Simulation summary

formula, method, remark, result
amorphous 40.8Al2O3·49.3ZrO2·9.9HfO2, r2SCAN+rVV10, a learned potential made the glass, density 4.73 g/cm³
amorphous As5Te32Se63, r2SCAN+rVV10, a learned potential made the glass, density 4.89 g/cm³
amorphous Ge19Se81, r2SCAN+rVV10, a learned potential made the glass, density 4.17 g/cm³
amorphous 85.2In2O3·14.8HfO2, r2SCAN+rVV10, a learned potential made the glass, density 7.158 g/cm³; Young's modulus 114.440 GPa; mean coordination of the cations 5.638; mean bond length 2.155 Å; formation energy -1.974 eV/atom
amorphous 77.2SiO2·8.7Sc2O3·14.1MgO, a learned potential, -, density 2.481 g/cm³; number density 70.734 atoms/nm³; mean coordination of the cations 4.307
amorphous 69SiO2·31SrO, r2SCAN+rVV10, a learned potential made the glass, density 3.080 g/cm³; Young's modulus 62.141 GPa; mean coordination of the cations 4.841; mean bond length 2.047 Å; formation energy -3.119 eV/atom
amorphous Sb24Te76, a learned potential, -, density 6.071 g/cm³; number density 28.969 atoms/nm³; mean coordination 3.126
amorphous 72.4Ta2O5·15.5GeO2·12.1TiO2, r2SCAN+rVV10, a learned potential made the glass, density 7.121 g/cm³; Young's modulus 91.300 GPa; mean coordination of the cations 5.540; mean bond length 1.943 Å; formation energy -2.931 eV/atom
amorphous Ag13P9Te73Se5, r2SCAN+rVV10, a learned potential made the glass, density 5.99 g/cm³
amorphous Ge33Se67, r2SCAN+rVV10, a learned potential made the glass, density 4.083 g/cm³; Young's modulus 15.166 GPa; mean coordination 2.657; mean bond length 2.381 Å; formation energy -0.191 eV/atom
amorphous Co81P19, r2SCAN, a learned potential made the glass, density 8.163 g/cm³; formation energy -0.084 eV/atom
amorphous Hf0.7Mg0.22Si0.08O1.295N0.324, r2SCAN+rVV10, a learned potential made the glass, density 8.035 g/cm³; Young's modulus 141.602 GPa; mean coordination of the cations 5.659; mean bond length 2.077 Å; formation energy -3.104 eV/atom